Q: What does LDA give for tetragonal MoB (-0.8% biaxial strain in the (001) plane)?
A: The strain energy Es is 2.824 meV atom⁻¹ and the mean in-plane stress σ∥ (positive = tensile) is -5.575 GPa.

Task: estimate the r2SCAN result for wurtzite AlSb (-0.75% uniaxial strain along [0001]).
Answer: strain energy Es 0.587 meV atom⁻¹ and uniaxial stress σ (positive in tension) -0.830 GPa

Q: What does PBEsol give for RuCo6Ni (Pm) (-2.25% uniaxial strain along [001], other dimensions held) (remark: doubtful)?
A: The strain energy Es is 8.056 meV atom⁻¹.

Q: What does PET-OMAD-S (machine-learned potential) give for OsAl2 (I4/mmm) (-0.8% biaxial strain in the (001) plane)?
A: The strain energy Es is 1.850 meV atom⁻¹ and the mean in-plane stress σ∥ (positive = tensile) is -2.709 GPa.

Task: estimate the PBE result for GaIn2As3 (Cc) (+3% shear strain between [001] and [010]).
Answer: strain energy Es 2.294 meV atom⁻¹ and shear stress 0.926 GPa

Q: What does PET-OMAD-S (machine-learned potential) give for β-Si3N4 (P63/m) (+1.6% biaxial strain in the (0001) plane, other dimensions held)?
A: The strain energy Es is 9.481 meV atom⁻¹ and the mean in-plane stress σ∥ (positive = tensile) is 8.768 GPa.

Task: estimate the EAM (force field) result for Cu6PtCo (P-6m2) (-1.5% biaxial strain in the (0001) plane).
Answer: strain energy Es 5.629 meV atom⁻¹ and mean in-plane stress σ∥ (positive = tensile) -5.419 GPa

Task: estimate the PET-OMat-S+D3(BJ) (machine-learned potential) result for a sheet of Hf2ZrTiN4Br4 (+2.25% biaxial strain in its plane).
Answer: strain energy Es 13.13 meV atom⁻¹ and mean in-plane stress (σxx + σyy)/2 (negative in compression) 3.761 N/m

Task: estimate the PBE result for SnHfZn2O6 (R3) (+1.6% biaxial strain in the (11-20) plane).
Answer: strain energy Es 4.901 meV atom⁻¹ and mean in-plane stress σ∥ (positive = tensile) 4.045 GPa

Task: estimate the PBE result for PbZrBa2O6 (Fm-3m) (-3% biaxial strain in the (001) plane, other dimensions held).
Answer: strain energy Es 30.77 meV atom⁻¹ and mean in-plane stress σ∥ (positive = tensile) -11.23 GPa

Task: estimate the PET-MAD-S 1.6+D3(BJ) (machine-learned potential) result for trigonal Te (P3_121) (+0.75% shear strain between [1-100] and [11-20]).
Answer: strain energy Es 0.099 meV atom⁻¹ and shear stress 0.082 GPa

Q: What does PBE give for a sheet of InS (+0.8% uniaxial strain in its plane, at right angles to a shortest lattice vector)?
A: The strain energy Es is 0.206 meV atom⁻¹ and the uniaxial stress (tension positive) is 0.428 N/m.

Task: estimate the LAK result for ZnGeN2 (P3m1) (+2.25% biaxial strain in the (0001) plane).
Answer: strain energy Es 13.35 meV atom⁻¹ and mean in-plane stress σ∥ (positive = tensile) 7.580 GPa

Task: estimate the PET-OMat-S (machine-learned potential) result for CaCu3Ti4O12 (Im-3) (+1.5% biaxial strain in the (111) plane).
Answer: strain energy Es 4.993 meV atom⁻¹ and mean in-plane stress σ∥ (positive = tensile) 5.045 GPa

Task: estimate the EAM (force field) result for L11 PdPt (-3% biaxial strain in the (0001) plane).
Answer: strain energy Es 33.29 meV atom⁻¹ and mean in-plane stress σ∥ (positive = tensile) -12.31 GPa

Q: What does PET-MAD-S 1.6+D3(BJ) (machine-learned potential) give for a 2D slab of GaTe (+3% uniaxial strain in its plane, at right angles to a shortest lattice vector, other dimensions held)?
A: The strain energy Es is 5.919 meV atom⁻¹ and the uniaxial stress (tension positive) is 1.736 N/m.